Computed values

Calculations on Ag<sub>2</sub>GeS<sub>3</sub> in Cmc2<sub>1</sub>, No. 36 with DFT (r2SCAN) yield a formation energy of -0.3 eV per atom. In experiments on it, the formation enthalpy is -198 kJ/mol (298 K, EMF). Calculations on CaAl<sub>2</sub>P<sub>2</sub>Te in R3m, No. 160 with DFT (r2SCAN) yield a formation energy of -0.9 eV per atom. With DFT (r2SCAN), we obtain for Tl<sub>3</sub>SnV<sub>4</sub>O<sub>16</sub> in Pmm2, No. 25 a formation energy of -1.8 eV per atom. With DFT (r2SCAN), we obtain for Ga5Ge2 in Aea2 a formation energy of 0.0 eV per atom. With r²SCAN+U+rVV10, we obtain for Mn<sub>7</sub>OF<sub>12</sub> in P-4, No. 81 a formation energy of -2.6 eV per atom. Calculations on LiZnGe<sub>3</sub> in Pmc2<sub>1</sub>, No. 26 with DFT (r2SCAN) yield a formation energy of -0.1 eV per atom. Calculations on CaNiScO<sub>4</sub> in P2/c, No. 13 with hybrid DFT (HSE06) yield a formation energy of -2.6 eV per atom. Calculations on Hf<sub>5</sub>ZrNb<sub>2</sub>Mn<sub>11</sub> in Pm, No. 6 with DFT (r2SCAN) yield a formation energy of -0.1 eV per atom. With DFT (r2SCAN), we obtain for Mn<sub>4</sub>Rh<sub>2</sub>IrPt in I4/mmm, No. 139 a formation energy of -0.5 eV per atom. With DFT (r2SCAN), we obtain for FeNiAs<sub>2</sub> in P2<sub>1</sub>/m, No. 11 a formation energy of -0.2 eV per atom. Calculations on HfGe<sub>2</sub>N<sub>4</sub> in Pbam, No. 55 with DFT (r2SCAN) yield a formation energy of -0.7 eV per atom. With DFT (r2SCAN), we obtain for GaGeMn2Y in I4mm, no. 107 a formation energy of -0.6 eV per atom. With r²SCAN+U, we obtain for Cu<sub>3</sub>NiO<sub>5</sub> in P6<sub>3</sub>/mmc, No. 194 a formation energy of -0.7 eV per atom. Calculations on Rb2SrBeH6 in P21 with DFT (r2SCAN) yield a formation energy of -0.4 eV per atom. With DFT (r2SCAN), we obtain for Mn<sub>2</sub>Pd<sub>6</sub>B in P4/mmm, No. 123 a formation energy of -0.4 eV per atom. With DFT (r2SCAN), we obtain for Mg<sub>3</sub>InN<sub>3</sub> in Pnma, No. 62 a formation energy of -0.7 eV per atom. Calculations on Y5Co22Al3 in Cmmm with DFT (r2SCAN) yield a formation energy of -0.2 eV per atom. With DFT (r2SCAN), we obtain for HfFe<sub>4</sub>As<sub>2</sub> in P4<sub>2</sub>/mnm, No. 136 a formation energy of -0.3 eV per atom. With r²SCAN+U, we obtain for Li<sub>6</sub>Ni<sub>3</sub>Fe<sub>5</sub>CrO<sub>15</sub> in P-1, No. 2 a formation energy of -1.8 eV per atom. Calculations on La<sub>2</sub>VTe<sub>4</sub> in C2/m, No. 12 with r²SCAN+rVV10 yield a formation energy of -1.5 eV per atom. Calculations on BeTi<sub>2</sub>O<sub>5</sub> in Cmcm, No. 63 with hybrid DFT (HSE06) yield a formation energy of -3.0 eV per atom. With r²SCAN+rVV10, we obtain for PtInGaSe<sub>5</sub> in C2/c, No. 15 (no spin) a formation energy of -0.5 eV per atom. Calculations on PtTiF<sub>7</sub> in I4/mmm, No. 139 with r²SCAN+rVV10 yield a formation energy of -2.4 eV per atom. Calculations on BaBi2Ge in I-42d, no. 122 with r²SCAN+rVV10 yield a formation energy of -0.4 eV per atom.